Simulation summary

GGA-PBEsol predicts that tetragonal CeRuSbO (space group #129) (on the lattice of CeRuAsO) has a c13 of 143.6 GPa, a c33 of 163.7 GPa, a c44 of 85.75 GPa, a maximum local spin moment of 0.402 Bohr magnetons, a Poisson's ratio (Voigt–Reuss–Hill average) of 0.330 and an isotropic aggregate V_P of 5.101 km s⁻¹.

GGA-PBEsol predicts that hexagonal Mg3S2Te (space group #186) has a c13 of 36.05 GPa, a c33 of 64.90 GPa, a c44 of 12.92 GPa, a Poisson's ratio (Voigt–Reuss–Hill average) of 0.362, an isotropic aggregate V_P of 4.858 km s⁻¹ and a shear sound speed (polycrystalline) of 2.258 km s⁻¹.